DFT results

At the PET-OMat-S (machine-learned potential) level, InBSbAs [P3m1] shows a ΔHf of 0.2 eV per atom.
According to PBEsol, B4AlNP4 [R3m] has a hole eff. mass (directional harmonic avg.) of 0.415 m_0.